At the r2SCAN+rVV10 level, a (100)-oriented AuY3O surface (No. 62) shows an E_vac − EF of 2.89 eV.

At the r2SCAN level, the (102) surface of Ag2CuSbTe4 (I-42m) shows an E_vac − EF of 5.25 eV.

According to r2SCAN, the (213) surface of PtZn3 (I4/mmm) has an E_vac − EF of 4.47 eV.

At the r2SCAN level, the (001) surface of VNiP (Pnma) shows an E_vac − EF of 4.14 eV.

At the PBEsol level, a (110)-oriented V3Ta surface (No. 225) shows an E_vac − EF of 4.79 eV.

In the lab, SrRuO3 (Pnma) shows a work function of 5.3 eV (approximate value). According to r2SCAN, a (001)-oriented orthorhombic perovskite SRO surface has an E_vac − EF of 4.33 eV.

At the r2SCAN level, a (010)-oriented Sc5Se6 surface (No. 12) shows an E_vac − EF of 3.30 eV.

At the r2SCAN level, a (100)-oriented Ga3Co4Ti surface (No. 139) shows an E_vac − EF of 4.74 eV.

At the r2SCAN+rVV10 level, a (113)-oriented In2Pt2Sc surface (No. 59) shows an E_vac − EF of 4.22 eV.

According to r2SCAN, a (101)-oriented PtTiSi surface (No. 62) has an E_vac − EF of 4.15 eV.

At the r2SCAN level, a (10-14)-oriented BiSc2P surface (No. 166) shows an E_vac − EF of 4.16 eV.

According to PBEsol, a (101)-oriented CuYSb2 surface (No. 129) has an E_vac − EF of 4.51 eV.